Computed values

hexagonal gallium mononitride, gallium vacancy, charge 0, spin 3/2, about C3v symmetry, nucleus: Ga with 4 N at 1.92 to 1.96 Å, 1.92 Å from the atom with the most spin, mean of 6 alike | HSE06 (remark: the isotropic part lacks core polarization) | ⁶⁹Ga principal hyperfine coupling constant (smallest in magnitude) -30.0 MHz | ⁶⁹Ga principal hyperfine coupling constant (second largest in magnitude) -30.8 MHz | largest-magnitude principal value of the ⁶⁹Ga hyperfine tensor -31.5 MHz